| crystal | symmetry | system | functional | lattice constant a [Å] | lattice constant c [Å] | mean distance from the doped site to its 8 nearest neighbours [Å] | change in volume per atom [%] |
|---|---|---|---|---|---|---|---|
| Mg$_{5}$Rh$_{4}$Pt | No. 123 | Zn incorporated on the Pt sublattice, 1 of 4 replaced | DFT-r2SCAN | 3.115 | 15.39 | 2.780 | 0.491 |